SiC (P6_3/mmc, hexagonal), (10-10) slab, 9.9 Å thick film / DFT (PBEsol) / workfunction 6.0 eV [experiment: SiC (phase not stated): work function 3.5 eV (apparent (Richardson) work function, thermionic emission)]
Ni2V, thin (001)-oriented layer, ≈8 Å thick, Ni → Ag substitution at the outermost Ni sites / DFT (PBEsol) / mean nearest-neighbour distance 2.457 angstrom / thickness t measured between outermost atomic centres 7.130 angstrom / substituent–host NN distance in the slab 2.773 angstrom
H4PF (P6_3mc, hexagonal), Va_H^{×} center (next to 1 P), cell size N_atoms = 36 / DFT (PBE) / net μ_spin per cell 1 μB / maximum spin magnetic moment on a single atom 0.363 μB
BaSeS (Cc, monoclinic) / PET-OMat-S (machine-learned potential) / average volume per atom 33 Å3/atom
AlBN2, nanosheet / DFT (r2SCAN) (remark: doubtful: the cell and its end members may not have kept one structure) / ΔE_mix vs. isostructural 2D BN and 2D AlN 299.1 meV per atom
ordered TiSe0.5S0.5 (Imm2, orthorhombic), Te_Se center, with 12.5% tellurium / GFN1-xTB (tight binding) / density of states within about 0.4 eV of the Fermi energy 3.299 states/eV per atom
Hg2CdTe3, thin (010)-oriented layer, parent-cubic {110} orientation, thickness of about 14 Å, with replacement of the outermost tellurium by selenium / DFT (PBEsol) / ionization potential 5.2 eV
WPt2 (Immm) / optB88-vdW / density of states within about 0.4 eV of the Fermi energy 0.510 states/eV per atom
SnGeSi2O8 (C2) / DFT (PBE) (remark: doubtful: it includes the strain energy of another functional's geometry) / mixing energy relative to SnSiO4 and GeSiO4 in the C2221 structure 1.146 meV per atom
ordered Cd0.25Hg0.25Mg0.375Zn0.125Se (Cm, monoclinic) / PET-MAD-S 1.6 (machine-learned potential) / bulk elastic modulus 49 GPa
WGeSi (Fmm2), neutral Ge vacancy (next to 2 Ge, 3 Si and 5 W), 27-atom cell, from the pure elements / AM05 (remark: doubtful: it includes the strain energy of another functional's geometry) / E_f 2.3 eV
TiRu (Pm-3m, cubic), (110) slab, 6.4 Å thick film / DFT-LDA / computed energy gap 0.0 eV [experiment: bulk TiRu (B2, Pm-3m): band gap 0 eV (a metal, no gap)]
Ga2InN3 (Cm, monoclinic) / HSE06@PBE / computed largest E_g near the Fermi energy 1.786 eV / computed energy gap between occupied and unoccupied states 1.786 eV
CdI2-type HfSe2, Cu_i^{×} center, cell size N_atoms = 27 / PBE+D3(BJ) (remark: doubtful) / net μ_spin per cell 0.000 μB / maximum spin magnetic moment on a single atom 0.000 μB
InP (P4/nmm, tetragonal) / PBE+D3 / average Fermi velocity 3.842 10⁵ m/s
alpha-GeTe (R3m), neutral Te-on-Ge antisite, under +1.6% of biaxial strain in the (0001) plane, 32-atom cell, Ge-rich / DFT (PBE) (remark: doubtful: it includes the strain energy of another functional's geometry) / E_f 0.9 eV
BN (P-6m2, hexagonal), nanosheet, number of layers: 2 / DFT-LDA (remark: doubtful) / ionization potential 6.1 eV
PbMg (C2/m, monoclinic), (001) slab, 10.7 Å thick film / DFT (PBE) / workfunction 3.8 eV
MoVC2 (R-3m, rhombohedral), (10-10) slab, 3.5 Å thick film / vdW-DF-cx / workfunction 4.3 eV
AlGaNAs (P3m1, trigonal), (11-20) slab, 8.8 Å thick film / DFT (PBEsol) / mean nearest-neighbour distance 2.028 angstrom / slab thickness d between the centres of the outermost atoms 8.325 angstrom / smallest interatomic separation 1.830 angstrom
AlScY2O6, thin (11-20)-oriented layer, ca. 8 Å thick / WC / computed E_g^dir 3.774 eV
SnS (Pnma, orthorhombic), (010) slab, 8.0 Å thick film / DFT (PBEsol) / electron affinity 4.1 eV [experiment: SnS (Pnma): electron affinity 3.65 eV (single crystal, 300 K, XPS and IPES)]
W2TaN3 (P-62m, hexagonal), (10-10) slab, 4.3 Å thick film / DFT (PBE) (remark: doubtful) / density of states within about 0.2 eV of the Fermi energy 0.863 states/eV per atom
ordered Hf0.5Zr0.5O2 (P-4m2, tetragonal), Va_Hf^{×} center, cell size N_atoms = 24 / hybrid DFT (HSE06) / computed largest E_g near the Fermi energy 2.711 eV / computed energy gap between occupied and unoccupied states 2.060 eV / net μ_spin per cell 4 μB / maximum spin magnetic moment on a single atom 0.689 μB